DFT results

Task: estimate the scalar-relativistic r2SCAN result for an isolated system of one neutral potassium atom and one neutral gold atom (lowest electronic state found, the interaction energy over the bare nuclei's repulsion) (remark: not checked against measurements).
Answer: V(r)/[Z₁Z₂e²/(4πε₀r)] at a separation of 0.7 Å 0.0219, V(r)/[Z₁Z₂e²/(4πε₀r)] at a separation of 0.8 Å 0.0149, V(r)/[Z₁Z₂e²/(4πε₀r)] at a separation of 0.9 Å 0.0102, V(r)/[Z₁Z₂e²/(4πε₀r)] at a separation of 1 Å 0.00715, V(r)/[Z₁Z₂e²/(4πε₀r)] at a separation of 1.1 Å 0.00506 and V(r)/[Z₁Z₂e²/(4πε₀r)] at a separation of 1.2 Å 0.00359